Computed values

amorphous Al$_2$O$_3$ surface bearing 7.2 OH groups per nm², reaction [CH3S]* + Mo(CO)6 → [CH3S]Mo(CO)5* + CO at a full inhibitor layer of methanethiol (bound by MeSH + OH* → CH3S* + H2O; 4.5 per nm²), cell footprint 1.11 nm², gas pressure set to 10 Pa; transition-state theory on optB88-vdW//r2SCAN+rVV10 (remark: not checked against measurements; one patch of a glass that a learned potential made; the slab has a lower form; with estimated vibrations); log10 of the site-normalized net reaction rate in s⁻¹ at 150 °C, with competing channels neglected: -5.5; log10 of the site-normalized net reaction rate in s⁻¹ at 250 °C, with competing channels neglected: -4.4; log10 of the site-normalized net reaction rate in s⁻¹ at 350 °C, with competing channels neglected: -3.6